{"formula": "In2NP", "sg": "#164", "xc": "r2SCAN+rVV10", "formation energy from the elements [eV/atom]": 0.3}
{"formula": "MnP-type PdGe", "sg": "Pnma", "xc": "GGA-PBEsol", "formation energy from the elements [eV/atom]": -0.5}
{"formula": "Ba2ZrTiO6", "sg": "I4/mmm", "xc": "SevenNet-l3i5 (machine-learned potential)", "formation energy from the elements [eV/atom]": -3.2}
{"formula": "cadmium lead oxide CdPbO2", "sg": "#11", "xc": "r²SCAN", "remark": "doubtful: it includes the strain energy of another functional's geometry", "formation energy from the elements [eV/atom]": -1.1}
{"formula": "copper cadmium zinc oxide CuCd2ZnO4", "sg": "#156", "xc": "PBE+D3(BJ)", "remark": "doubtful: it includes the strain energy of another functional's geometry", "formation energy from the elements [eV/atom]": -0.9}
{"formula": "alpha-lithium gallate", "xc": "SevenNet-l3i5 (machine-learned potential)", "formation energy from the elements [eV/atom]": -2.0}
{"formula": "TiSiC2", "sg": "#156", "case": "P3m1 order with 25% unlike pairs", "xc": "GGA-PBEsol", "formation energy from the elements [eV/atom]": -0.1}
{"formula": "CrTiNbN3", "sg": "P3m1", "xc": "PET-OMat-S (machine-learned potential)", "formation energy from the elements [eV/atom]": -1.1}
{"formula": "iron cobalt sulfide FeCo2S4", "sg": "#227", "xc": "optB86b-vdW", "remark": "doubtful: it includes the strain energy of another functional's geometry", "formation energy from the elements [eV/atom]": -0.6}
{"formula": "PbSi3Ge4", "sg": "#25", "xc": "PET-OMAD-S (machine-learned potential)", "formation energy from the elements [eV/atom]": 0.1}
{"formula": "ordered ReSSe0.25Te0.75", "sg": "#6", "xc": "r2SCAN+D3(BJ)", "formation energy from the elements [eV/atom]": -0.2}
{"formula": "manganese silver nitride Mn3AgN", "sg": "#115", "xc": "rVV10", "remark": "doubtful: it includes the strain energy of another functional's geometry", "formation energy from the elements [eV/atom]": -0.1}
{"formula": "ordered In0.5Ga0.5Te", "sg": "#166", "xc": "PET-OMAD-S (machine-learned potential)", "formation energy from the elements [eV/atom]": -0.3}
{"formula": "AgScOSe", "sg": "#25", "xc": "MACE-MPA-0 (machine-learned potential)", "remark": "doubtful: it includes the strain energy of another functional's geometry", "formation energy from the elements [eV/atom]": -1.3}
{"formula": "NbGeC2", "sg": "#156", "xc": "MS2", "remark": "doubtful: it includes the strain energy of another functional's geometry", "formation energy from the elements [eV/atom]": 0.3}
{"formula": "sodium silver oxide NaAgO", "sg": "#111", "xc": "GGA-PBE", "formation energy from the elements [eV/atom]": -0.6}